Computed values

## reaction CH3CH2I* → C2H5* + I* on Ru(0001) precovered with 1.3 DMPD per nm², 1.59 nm² cell, dmpd: 2,4-dimethylpentadienyl
harmonic transition-state theory on RPBE//rev-vdW-DF2 results
remark: further bonds break past the saddle
lg(k_fwd/s⁻¹) at 200 °C: 11.3
lg(k_fwd/s⁻¹) at 300 °C: 11.6
lg(k_fwd/s⁻¹) at 400 °C: 11.8
log10 of the reverse rate constant in s⁻¹ at 300 °C, per site at unit coverages: 0.9

## reaction Ir(EtCp)(CO)2* → Ir(CO)2* + (EtCp)* on Ir(111) precovered with 5.6 NH per nm², 1.61 nm² cell
harmonic transition-state theory on rev-vdW-DF2 results
remark: this method missed its lab check on clean surfaces' barriers; the layer rearranges into a higher form than its reference, and a lower one may exist; an adsorbate's ring lies on the surface, and has nearly left its metal; the layer has a lower arrangement that the search missed; the barrier may be too high, as the path starts above the reactants' lowest state; the search may have missed a lower arrangement of the layer; no saddle, and the path may rise further; may be too fast, as any rise to the separated fragments isn't counted
lg(k_fwd/s⁻¹) at 200 °C: 5.2
lg(k_fwd/s⁻¹) at 300 °C: 6.6
lg(k_fwd/s⁻¹) at 400 °C: 7.6

## SiH3N(CH3)2* → N(CH3)2* + SiH3* on Mo(111)
harmonic transition-state theory on r2SCAN+rVV10//rev-vdW-DF2 results
remark: the same calculation in rev-vdW-DF2 missed its lab check on barriers; it probably has a faster way to split; no saddle was found on the path
lg(k_fwd/s⁻¹) at 200 °C: 11.7
lg(k_fwd/s⁻¹) at 300 °C: 11.9
lg(k_fwd/s⁻¹) at 400 °C: 12.1
log10 of the reverse rate constant in s⁻¹ at 300 °C, per site at unit coverages: -3.1
base-10 logarithm of the reactive sticking coefficient at 300 °C: 0.0

## CHCHCCHCHCHCC* → CHCHCCCHCHCC* + H* on Rh(100)
harmonic transition-state theory on optB88-vdW//rev-vdW-DF2 results
remark: the same calculation in rev-vdW-DF2 missed its lab check on barriers; a much lower path may exist
lg(k_fwd/s⁻¹) at 200 °C: 2.9
lg(k_fwd/s⁻¹) at 300 °C: 4.9
lg(k_fwd/s⁻¹) at 400 °C: 6.3
log10 of the reverse rate constant in s⁻¹ at 300 °C, per site at unit coverages: 4.8

## CH2C(CH)O* → CH2C(C)O* + H* step on the (001) face of Al/Cu-terminated η2-CuAl, indexed with b < c < a
harmonic transition-state theory on optB88-vdW//rev-vdW-DF2 results
remark: the same calculation in rev-vdW-DF2 missed its lab check on barriers
lg(k_fwd/s⁻¹) at 200 °C: -1.4
lg(k_fwd/s⁻¹) at 300 °C: 1.2
lg(k_fwd/s⁻¹) at 400 °C: 3.0
log10 of the reverse rate constant in s⁻¹ at 300 °C, per site at unit coverages: 4.2

## CH2NH2* → CH2* + NH2* step on Al-terminated D0₂₃ ZrAl3(110)
harmonic transition-state theory on rev-vdW-DF2 results
remark: this method missed its lab check on barriers
lg(k_fwd/s⁻¹) at 200 °C: -1.4
lg(k_fwd/s⁻¹) at 300 °C: 1.4
lg(k_fwd/s⁻¹) at 400 °C: 3.4
log10 of the reverse rate constant in s⁻¹ at 300 °C, per site at unit coverages: -10.2

## SiH3CH3(a) → CH3(a) + SiH3(a), CoSi2(110), Co/Si termination
harmonic transition-state theory on optB88-vdW//rev-vdW-DF2 results
remark: the same calculation in rev-vdW-DF2 missed its lab check on barriers; it probably has a faster way to split; only an estimate, as no saddle converged
lg(k_fwd/s⁻¹) at 200 °C: 3.4
lg(k_fwd/s⁻¹) at 300 °C: 4.7
lg(k_fwd/s⁻¹) at 400 °C: 5.5
log10 of the reverse rate constant in s⁻¹ at 300 °C, per site at unit coverages: 0.8
base-10 logarithm of the reactive sticking coefficient at 300 °C: -7.0

## the reaction SiH3CH3* → CH3* + SiH3* on Ru/Si-terminated CsCl-type RuSi(110) precovered with 3.1 PF3 per nm², 0.97 nm² cell
harmonic transition-state theory on RPBE//rev-vdW-DF2 results
remark: it may split as it lands; the surface itself rearranges
lg(k_fwd/s⁻¹) at 200 °C: -2.7
lg(k_fwd/s⁻¹) at 300 °C: 0.0
lg(k_fwd/s⁻¹) at 400 °C: 1.9

## reaction Al(C2H5)2(EtCp)* → Al(C2H5)2* + (EtCp)* on Al/Ru-terminated RuAl(110)
harmonic transition-state theory on RPBE//rev-vdW-DF2 results
remark: an adsorbate's ring lies on the surface, and has nearly left its metal
lg(k_fwd/s⁻¹) at 200 °C: 13.0
lg(k_fwd/s⁻¹) at 300 °C: 13.1
lg(k_fwd/s⁻¹) at 400 °C: 13.1

## CH3CHCH2* → CH2CHCH2* + H* on the Al-terminated NiAl(100) surface
harmonic transition-state theory on r2SCAN+rVV10//rev-vdW-DF2 results
remark: the same calculation in rev-vdW-DF2 missed its lab check on barriers
lg(k_fwd/s⁻¹) at 200 °C: 4.0
lg(k_fwd/s⁻¹) at 300 °C: 5.5
lg(k_fwd/s⁻¹) at 400 °C: 6.6
log10 of the reverse rate constant in s⁻¹ at 300 °C, per site at unit coverages: 1.8
base-10 logarithm of the reactive sticking coefficient at 300 °C: 0.0

## CH3C(CH2)NH2* → CH3C(CH)NH2* + H*, Al/Cu-terminated θ-CuAl2(101)
harmonic transition-state theory on rev-vdW-DF2 results
remark: this method missed its lab check on barriers
lg(k_fwd/s⁻¹) at 200 °C: 2.6
lg(k_fwd/s⁻¹) at 300 °C: 4.5
lg(k_fwd/s⁻¹) at 400 °C: 5.8
log10 of the reverse rate constant in s⁻¹ at 300 °C, per site at unit coverages: 4.2
base-10 logarithm of the reactive sticking coefficient at 300 °C: -4.4

## AlH2Cl* → AlHCl* + H* on the Al-terminated Ni2Al3(10-11) surface
harmonic transition-state theory on RPBE//rev-vdW-DF2 results
lg(k_fwd/s⁻¹) at 200 °C: 10.3
lg(k_fwd/s⁻¹) at 300 °C: 10.8
lg(k_fwd/s⁻¹) at 400 °C: 11.2
log10 of the reverse rate constant in s⁻¹ at 300 °C, per site at unit coverages: 8.5
base-10 logarithm of the reactive sticking coefficient at 300 °C: 0.0

## the reaction Si2H6* → SiH3SiH2* + H* on Si-terminated tetragonal MoSi2(112) precovered with 2.4 (CH3)3CN per nm², 1.65 nm² cell
harmonic transition-state theory on optB88-vdW//rev-vdW-DF2 results
remark: the same calculation in rev-vdW-DF2 missed its lab check on clean surfaces' barriers
lg(k_fwd/s⁻¹) at 200 °C: 3.1
lg(k_fwd/s⁻¹) at 300 °C: 4.5
lg(k_fwd/s⁻¹) at 400 °C: 5.5
log10 of the reverse rate constant in s⁻¹ at 300 °C, per site at unit coverages: -0.5
log10 γ (reaction probability per gas-phase collision with the surface, no blocking by the layer, 300 °C): -6.8

## Al(CH3)2Cl* → Al(CH3)2* + Cl* on I-precovered, Al-terminated Al3Ti(110) (6.4 I/nm²), 1.4 nm² cell
harmonic transition-state theory on RPBE//rev-vdW-DF2 results
remark: the surface itself rearranges; the layer rearranges into a lower form than its reference; an adsorbed state may be short-lived; the layer has a lower arrangement that the search missed; the saddle has no imaginary mode on a rigid slab; counts from the reactant's rearranged layer; the top may be too high, as its layer is in a higher form than the reactant's; may be too fast, as any rise to the separated fragments isn't counted; the reactant is unbound in this method, so this means little
lg(k_fwd/s⁻¹) at 200 °C: 2.1
lg(k_fwd/s⁻¹) at 300 °C: 3.8
lg(k_fwd/s⁻¹) at 400 °C: 5.0

## the reaction HCN* → CH* + N* on Al/Co-terminated CoAl(110) precovered with 14.3 Al per nm², 0.91 nm² cell
harmonic transition-state theory on optB88-vdW//rev-vdW-DF2 results
remark: the same calculation in rev-vdW-DF2 missed its lab check on clean surfaces' barriers
lg(k_fwd/s⁻¹) at 200 °C: 4.5
lg(k_fwd/s⁻¹) at 300 °C: 6.1
lg(k_fwd/s⁻¹) at 400 °C: 7.2
base-10 logarithm of the reactive sticking coefficient at 300 °C: 0.0

## reaction Ta(NH3)Cp(CO)4* → TaCp(CO)4* + NH3* on N-terminated ε-TaN(10-11)
harmonic transition-state theory on RPBE//rev-vdW-DF2 results
lg(k_fwd/s⁻¹) at 200 °C: 7.6
lg(k_fwd/s⁻¹) at 300 °C: 8.6
lg(k_fwd/s⁻¹) at 400 °C: 9.4
log10 of the reverse rate constant in s⁻¹ at 300 °C, per site at unit coverages: -3.7

## the reaction SiH3Cl* → SiH3* + Cl* on Co/Si-terminated CoSi(100) precovered with 1.9 (EtCp) per nm², 1.56 nm² cell
harmonic transition-state theory on r2SCAN+rVV10//rev-vdW-DF2 results
remark: the same calculation in rev-vdW-DF2 missed its lab check on clean surfaces' barriers; it may split as it lands; the slab's lower magnetic state isn't used
lg(k_fwd/s⁻¹) at 200 °C: 9.1
lg(k_fwd/s⁻¹) at 300 °C: 9.7
lg(k_fwd/s⁻¹) at 400 °C: 10.2

## reaction Hf(NH2)Cp2Cl* + H* → Hf(NH2)Cp2* + HCl* on Hf/N-terminated HfN(100)
harmonic transition-state theory on optB88-vdW//rev-vdW-DF2 results
remark: the same calculation in rev-vdW-DF2 missed its lab check on barriers; the path may rise further; the barrier may be far too high, as the path may not begin at the reactant's lowest pose; only an estimate, as no saddle converged; a reactant or product has no intact minimum
log10 of the forward rate constant in s⁻¹ at 200 °C, per site at unit coverages: -30.0
log10 of the forward rate constant in s⁻¹ at 300 °C, per site at unit coverages: -22.4
log10 of the forward rate constant in s⁻¹ at 400 °C, per site at unit coverages: -17.0

## reaction Ti(N(CH3)2)2Cl2* → Ti(CH3NCH2)(N(CH3)2)Cl2* + H* on Si-terminated C54-TiSi2(111) precovered with 5.1 I per nm², 1.36 nm² cell
harmonic transition-state theory on r2SCAN+rVV10//rev-vdW-DF2 results
remark: the same calculation in rev-vdW-DF2 missed its lab check on clean surfaces' barriers; may be too fast, as any rise to the separated fragments isn't counted
lg(k_fwd/s⁻¹) at 200 °C: -1.0
lg(k_fwd/s⁻¹) at 300 °C: 1.3
lg(k_fwd/s⁻¹) at 400 °C: 2.9
log10 γ (reaction probability per gas-phase collision with the surface, no blocking by the layer, 300 °C): -11.0